Formula, Case, Theory, Remark, Result
gas-phase oxygen transfer Ir(C2H4)Cp + N2O → IrO(C2H4)Cp + N2, -, PBE0-D3(BJ)//ωB97X-D3(BJ), the same calculation in ωB97M-V missed its lab check on activation energies; spin-contaminated, enthalpy barrier at 298 K with respect to the free reactants on the singlet potential energy surface 29.2 kJ mol⁻¹
gas-phase reaction PH2(nPr) → PH3 + propene, -, ωB97M(2)//PBE0-D3(BJ), not checked against measurements, single-step barrier height in enthalpy at 298 K 299.7 kJ mol⁻¹
reaction TiF4(g) + Si2H6(g) → Ti(SiH3)F3(g) + SiH3F(g), -, PBE0-D3(BJ)//ωB97X-D3(BJ), not checked against measurements, enthalpy barrier at 298 K with respect to the free reactants on the singlet potential energy surface 149.3 kJ mol⁻¹
gas-phase conversion of BCl3 to BCl2OCHO via protonolysis by HCOOH with release of HCl, -, r2SCAN-D4//ωB97X-D3(BJ), the same calculation in ωB97M-V missed its lab check on activation energies; the saddle lies below the separated products, enthalpy barrier at 298 K with respect to the free reactants on the singlet potential energy surface -20.5 kJ mol⁻¹
the gas-phase abstraction Ru(cymene)(chd) + H → Ru(cyclo[CH2CHCHCHCHCH])(cymene) + H2, "chd: 1,3-cyclohexadiene, cymene: p-cymene", ωB97M-V//ωB97X-D3(BJ), this method missed its lab check on activation energies, enthalpic barrier at 298 K from infinitely separated reactants along the doublet reaction path 11.7 kJ mol⁻¹
homogeneous gas reaction in which Ir(CH2CHCH2)(CO)3 and BH3 swap ligands to yield IrH(CO)3 and BH2CH2CHCH2, -, ωB97M-V//ωB97X-D3(BJ), not checked against measurements; a lower saddle may exist, enthalpy barrier at 298 K with respect to the free reactants on the singlet potential energy surface 36.4 kJ mol⁻¹
the gas-phase reaction MoOF3 + H2 → Mo(O)HF2 + HF, -, ωB97M(2)//PBE0-D3(BJ), not checked against measurements, "HTS − ΣH(separated reactants) at 298 K, one step 93.1 kJ mol⁻¹"
the gas-phase protolysis Ga(CH3)3 + CH3OH → Ga(CH3O)(CH3)2 + CH4, -, CCSD(T)//ωB97X-D3(BJ), "the same calculation in ωB97M-V missed its lab check on activation energies; its basis overbinds saddles with such heavy atoms, so the barrier is probably too low", enthalpy barrier at 298 K with respect to the free reactants on the singlet potential energy surface 31.2 kJ mol⁻¹
"IrCl3 + CH3 → IrCl2 + CH3Cl (abstraction, gas phase)", -, r2SCAN-D4//ωB97X-D3(BJ), the same calculation in ωB97M-V missed its lab check on activation energies; strong spin-orbit coupling is left out, quartet-path enthalpy barrier at 298 K measured from the separated reactants 9.6 kJ mol⁻¹
bimolecular oxidative-addition reaction between W(CO)5(g) and Si2H6(g) producing W(SiH3)2(CO)5(g), -, r2SCAN-D4//ωB97X-D3(BJ) (ωB97X-V for some structures), the same calculation in ωB97M-V missed its lab check on activation energies, enthalpy barrier at 298 K with respect to the free reactants on the singlet potential energy surface -19.4 kJ mol⁻¹
gas-phase reaction GeH3(SMe) → GeH2 + MeSH, -, ωB97M-V//PBE0-D3(BJ), not checked against measurements, single-step barrier height in enthalpy at 298 K 201.9 kJ mol⁻¹; Gibbs free energy of activation at 298 K and 1 bar (one step) 201 kJ mol⁻¹; Gibbs free energy of activation at 500 K and 1 bar (one step) 200 kJ mol⁻¹; Gibbs free energy of activation at 700 K and 1 bar (one step) 199 kJ mol⁻¹
gas-phase protolysis Ru(C2H5)Cp(CO)2 + HI → RuCpI(CO)2 + C2H6, -, r2SCAN-D4//ωB97X-D3(BJ), the same calculation in ωB97M-V missed its lab check on activation energies, enthalpy barrier at 298 K with respect to the free reactants on the singlet potential energy surface 53.3 kJ mol⁻¹
the gas-phase silylation MoH2Cp2 + SiH4 → MoH2(SiH3)Cp + CpH, -, ωB97M-V//ωB97X-D3(BJ), "not checked against measurements; the saddle lies below the separated products; part of the path wasn't followed, so the barrier may be higher", enthalpy barrier at 298 K with respect to the free reactants on the singlet potential energy surface 173.3 kJ mol⁻¹
the gas-phase reaction cyclo[C(CH2CH3)(SiI3)CHCHCHCH] → cyclo[C(CHCH3)CHCHCHCH] + SiHI3, -, optB88-vdW//PBE0-D3(BJ), the same calculation in ωB97M-V missed its lab check on main-group barriers, activation enthalpy of an individual reaction step at 298 K 253.4 kJ mol⁻¹
the gas-phase reaction MoO2Br2 + Si(NH2)(OSiH3)3 → MoO(NHSi(OSiH3)3)(OH)Br2, second reactant: a molecular model of an amino group on oxide; surface modeled: silicon oxynitride, PW6B95-D3(BJ)//ωB97X-D3(BJ), "not checked against measurements; another of the model's groups binds in the highest saddle, which may lie too low", enthalpy barrier at 298 K with respect to the free reactants on the singlet potential energy surface 69.6 kJ mol⁻¹
gas-phase reaction Sb(OtBu)3 → Sb(OH)(OtBu)2 + Me2C=CH2, -, ωB97M(2)//PBE0-D3(BJ), not checked against measurements, single-step barrier height in enthalpy at 298 K 226.4 kJ mol⁻¹